The reaction O-H* + Hf(OiPr)4 → O-Hf(OiPr)3* + iPrOH (Hf(OiPr)4 = tetraisopropoxohafnium) at a full inhibitor layer of (dimethylamino)trimethylsilane (bound by SiMe3(NMe2) + H* → SiC3H9* + C2H7N; 2.5 per nm²) on amorphous HfO2 with 6.7 OH per nm² (1.19 nm² cell, gas at 10 Pa) was studied in transition-state theory on HSE06-D3(BJ)//r²SCAN+rVV10 (remark: not checked against measurements; a surface atom is drawn up, over an unknown barrier; one patch of a glass that a learned potential made; with estimated vibrations), where its Arrhenius activation energy of the gaseous product's desorption step, 250 °C equals 0.48 eV and its lg(k_des/s⁻¹) for gaseous product desorption, T = 250 °C equals 12.7.

Tris(methylcyclopentadienyl)yttrium adsorbed on clean W(110) surface (1.13 nm² cell) was studied in r²SCAN+rVV10 (remark: crowded by its periodic images; the adsorbed molecule has a nearly broken bond), where its E_ads of the molecule (negative = bound) equals -3.92 eV.

The reaction Ru(EtCp)2 → C14H17Ru* + H* (by C-H scission; Ru(EtCp)2 = bis(ethylcyclopentadienyl)ruthenium) at a full inhibitor layer of 1-hexene (bound by BuCHCH2 → C6H11* + ½ H2; 4.4 per nm²) on clean Ru(0001) surface (1.57 nm² cell, gas at 10 Pa) was studied in transition-state theory on optB88-vdW//r²SCAN+rVV10 (remark: not checked against measurements; assumes that the H is carried off; with estimated vibrations), where its log₁₀ of the net reaction rate per surface site (s⁻¹) at 150 °C, side reactions ignored equals -14.3, its log₁₀ of the net reaction rate per surface site (s⁻¹) at 250 °C, side reactions ignored equals -11.9 and its log₁₀ of the net reaction rate per surface site (s⁻¹) at 350 °C, side reactions ignored equals -10.2.

Dicobalt hexacarbonyl tert-butylacetylene adsorbed on a full inhibitor layer of (dimethylamino)trimethylsilane (bound by SiMe3(NMe2) + H* → SiC3H9* + C2H7N; 2.8 per nm²) on amorphous SiO2 with 4.1 OH per nm² (1.45 nm² cell) was studied in transition-state theory on HSE06-D3(BJ)//r²SCAN+rVV10 (remark: not checked against measurements; one patch of a glass that a learned potential made; the slab has a lower form; with estimated vibrations), where its log10 of the first-order rate constant for molecular desorption in s⁻¹ at 150 °C equals 12.2.